PBEsol ΔSCF on r2SCAN+rVV10 geometries gives a C atom (in C4F4; bonded to 2 F and C, and to Mo of the surface) of reacted hexafluorobutadiene (split into C4F4 (on Mo) and 2 × F (on Mo)) on adsorbate-free Mo (110) facet (adsorbed at an areal density of 0.89/nm²) (remark: not checked against measurements; other products may be lower) a C 1s core-level shift relative to C bonded to 2 F and one C in gas-phase C4F6 after adding the work function of the adsorbate-free surface of -4.04 eV.
PBEsol ΔSCF on r2SCAN+rVV10 geometries predicts that a C atom (bonded to H and 2 N, and to Ru of the surface; one of 2 alike) of intact adsorbed 1,2,4-triazole on bare Ru(0001) (coverage 0.99 per nm²) (remark: not checked against measurements) has a core-level C 1s binding-energy shift (relative to C bonded to H and 2 N in gaseous triazole, 1.32 and 1.36 Å from its heavy neighbours, after adding the adsorbate-free surface's work function) of -1.16 eV.
PBEsol ΔSCF on r2SCAN+rVV10 geometries predicts that a C atom (bonded to 2 H, C and Si) of intact adsorbed (3-aminopropyl)triethoxysilane on hydroxylated m-HfO2(-111) slab with 2.3 singly coordinated and 2.3 bridge-bonded OH groups per nm² of surface (adsorbed at an areal density of 0.76/nm²) (remark: not checked against measurements; partly dissociated, with a bond stretched by over 18%; a bond of the surface opens) has a core-level C 1s binding-energy shift (relative to C bonded to 2 H, C and Si in gaseous APTES) of -0.77 eV.
r2SCAN ΔSCF on r2SCAN+rVV10 geometries predicts that a C atom (in C5H13O2Si; bonded to 2 H and 2 C) of the adsorbed product of the step O-H* + Si(nPr)(OMe)3 → O-Si(nPr)(OMe)2* + MeOH on (101) surface of α-cristobalite SiO2 with a single-silanol density of 4.9 nm⁻² (adsorbed at an areal density of 0.61/nm²) (remark: not checked against measurements; the product may have lower forms) has a core-level C 1s binding-energy shift (relative to C bonded to 2 H and 2 C in gaseous Si(nPr)(OMe)3) of -0.02 eV, an initial-state part of the C 1s shift (relative to C bonded to 2 H and 2 C in gaseous Si(nPr)(OMe)3) of 0.59 eV and a final-state (screening) part of the C 1s shift (relative to C bonded to 2 H and 2 C in gaseous Si(nPr)(OMe)3) of -0.61 eV.
HSE06 ΔSCF on r2SCAN+rVV10 geometries predicts that a C atom (in CH3; bonded to 3 H, and to Si of the surface) of reacted AlHMe2 (split into CH4Al (on Si) and CH3 (on Si)) on bare Si(100) in the p(2×2) buckled-dimer reconstruction (adsorbed at an areal density of 0.85/nm²) (remark: not checked against measurements; other products may be lower) has a core-level C 1s binding-energy shift (relative to C bonded to 3 H and Al in gaseous AlHMe2) of -0.81 eV.
RPBE ΔSCF on r2SCAN+rVV10 geometries gives a C atom (in CH3Ga; bonded to 3 H and Ga) of reacted GaMe3 (split into CH3Ga (on Ir) and 2 × CH3 (on Ir)) on adsorbate-free Ir (111) facet (adsorbed at an areal density of 0.98/nm²) (remark: not checked against measurements; other products may be lower) a ΔEB(C 1s) relative to gas-phase TMGa (C bound to 3 H and Ga), with Φ of the adsorbate-free surface added to the adsorbate's EB of -0.57 eV.
r2SCAN ΔSCF on r2SCAN+rVV10 geometries gives a C atom (bonded to 3 H and N; one of 6 alike) of intact adsorbed SiH(NMe2)3 on am-Al2O3 with a surface F concentration of 7.2 at./nm² (adsorbed at an areal density of 0.90/nm²) (remark: not checked against measurements; one small patch, and a learned potential made the glass; the surface is metastable, as it has a lower form) a C 1s XPS chemical shift vs. gas-phase SiH[N(CH3)2]3 (C bonded to 3 H and N) of 0.87 eV, a ΔBE_initial(C 1s) vs. C bonded to 3 H and N in SiH(NMe2)3(g) of 1.67 eV and a final-state (screening) part of the C 1s shift (relative to C bonded to 3 H and N in gaseous SiH(NMe2)3) of -0.80 eV.
r2SCAN ΔSCF on HSE06 geometries predicts that a C atom (bonded to 1 C at 1.67 Å and 3 Si at 1.93 to 1.94 Å; bonded to the added C; 5.9 Å into the 4H-SiC from the interface at the C face (000-1) of 4H-SiC) at C on Si's site (charge 0; 6.4 Å into the 4H-SiC from the interface at the C face (000-1) of 4H-SiC) in a stack of SiO2 on polar 4H-SiC surfaces (remark: atoms' shifts narrowly missed their lab check; one small model of the interface) has a C 1s binding energy shift with respect to the same atom without the defect of 0.65 eV.
PBEsol ΔSCF on r2SCAN+rVV10 geometries gives a C atom (in C8H11O2Si; bonded to H and 2 C; one of 5 alike) of the adsorbed product of the step N-H* + SiPh(OMe)3 → N-SiPh(OMe)2* + MeOH on NH2- and NH-covered beta-phase Si3N4(0001) (6.0 and 6.0 per nm², respectively) (adsorbed at an areal density of 0.67/nm²) (remark: not checked against measurements; the product may have lower forms) a core-level C 1s binding-energy shift (relative to C bonded to H and 2 C in gaseous SiPh(OMe)3, 1.39 and 1.40 Å from its heavy neighbours) of -1.10 eV.
r2SCAN ΔSCF on r2SCAN+rVV10 geometries predicts that a C atom (bonded to 2 H, O and C) of intact adsorbed BuOH on clean TiN(100) (adsorbed at an areal density of 0.86/nm²) (remark: not checked against measurements; the hole is probably overscreened in this small cell) has a core-level C 1s binding-energy shift (relative to C bonded to 2 H, O and C in gaseous BuOH, after adding the adsorbate-free surface's work function) of -1.39 eV and a final-state (screening) part of the C 1s shift (relative to C bonded to 2 H, O and C in gaseous BuOH, after adding the adsorbate-free surface's work function) of -2.20 eV.
PBEsol ΔSCF on r2SCAN+rVV10 geometries predicts that a C atom (bonded to H and 2 N; C-N 1.32 to 1.34 Å) of intact adsorbed 1,2,4-triazole on adsorbate-free Cu (111) facet (adsorbed at an areal density of 1.14/nm²) (remark: not checked against measurements; a charge-transfer final state, so the main line may lie higher) has a core-level C 1s binding-energy shift (relative to C bonded to H and 2 N in gaseous triazole, 1.32 and 1.34 Å from its heavy neighbours, after adding the adsorbate-free surface's work function) of -1.36 eV.
r2SCAN ΔSCF on r2SCAN+rVV10 geometries gives a C atom (in C2H5Zn; bonded to 2 H, C and Zn) of reacted ZnEt2 (split into C2H5Zn (on Co and Si) and C2H5 (on Si)) on bare CoSi2(111) slab whose topmost trilayer is Si–Co–Si (adsorbed at an areal density of 0.91/nm²) (remark: not checked against measurements; other products may be lower) a core-level C 1s binding-energy shift (relative to C bonded to 2 H, C and Zn in gaseous ZnEt2, after adding the adsorbate-free surface's work function) of -1.67 eV, an initial-state part of the C 1s shift (relative to C bonded to 2 H, C and Zn in gaseous ZnEt2, after adding the adsorbate-free surface's work function) of 0.75 eV and a final-state (screening) part of the C 1s shift (relative to C bonded to 2 H, C and Zn in gaseous ZnEt2, after adding the adsorbate-free surface's work function) of -2.42 eV.
RPBE ΔSCF on r2SCAN+rVV10 geometries gives a C atom (in C11H22HfN3; bonded to 3 H and N; one of 6 alike) of reacted HfCp(NMe2)3 (split into C11H22HfN3 (on Al and Ru) and H (on Ru)) on bare RuAl(110) (coverage 1.00 per nm²) (remark: not checked against measurements; other products may be lower) a C 1s core-electron binding energy shift (ΔCEBE) from C attached to 3 H and one N in gaseous CpHf[N(CH3)2]3, with the surface's pre-adsorption work function φ added of -0.87 eV.
PBEsol ΔSCF on r2SCAN+rVV10 geometries gives a C atom (in C3H7O2; bonded to H, 2 O and C) of reacted EtCOOH (turned into C3H7O2 (with H from the slab, on Si)) on hydrogen-passivated Si0.5Ge0.5(100)-2×1 surface (one H on each dimer atom) (adsorbed at an areal density of 0.82/nm²) (remark: not checked against measurements; one random arrangement of the alloy; other products may be lower) a core-level C 1s binding-energy shift (relative to C bonded to 2 O and C in gaseous EtCOOH) of -2.52 eV.
r2SCAN ΔSCF on r2SCAN+rVV10 geometries predicts that a C atom (bonded to H, N and 2 C; one of 2 alike) of intact adsorbed SiH3(NiPr2) on clean NiAl(110) (adsorbed at an areal density of 1.08/nm²) (remark: not checked against measurements; partly dissociated, with a bond stretched by over 18%; the hole is probably overscreened in this small cell) has a core-level C 1s binding-energy shift (relative to C bonded to H, N and 2 C in gaseous SiH3(NiPr2), after adding the adsorbate-free surface's work function) of -0.88 eV and a final-state (screening) part of the C 1s shift (relative to C bonded to H, N and 2 C in gaseous SiH3(NiPr2), after adding the adsorbate-free surface's work function) of -1.82 eV.
RPBE ΔSCF on r2SCAN+rVV10 geometries predicts that a C atom (bonded to H, 2 C and Ru, and to W of the surface) of intact adsorbed RuCp2 on adsorbate-free W (110) facet (adsorbed at an areal density of 0.88/nm²) (remark: not checked against measurements; partly dissociated, with a bond stretched by over 18%) has a vacuum-referenced C 1s binding-energy shift (work function of the adsorbate-free surface added) vs. C bonded to H, 2 C and Ru in gas-phase bis(cyclopentadienyl)ruthenium of -0.72 eV.